Compound & Space group & Method & Volume [Å³ per atom] \\
\hline
Cs$_{2}$Al$_{2}$GeSi & P4mm & r2SCAN meta-GGA & 29.5 \\
Rb2TlHoF6 & I4/m & r2SCAN meta-GGA & 20.6 \\
2H-CaGe$_{2}$ & - & r2SCAN meta-GGA & 23.4 \\
Y$_{2}$ScRhAl$_{3}$Ge$_{2}$ & Amm2 & r2SCAN meta-GGA & 18.9 \\
L12 Cu$_{3}$Zn & - & r2SCAN meta-GGA & 11.9 \\
Zr$_{2}$C & P$\bar{3}$m1 & r2SCAN meta-GGA & 17.4 \\
Sc$_{6}$Co$_{2}$Ru & Immm & r2SCAN meta-GGA & 18.8 \\
CoTcF$_{6}$ & R$\bar{3}$ & r²SCAN+U & 13.1 \\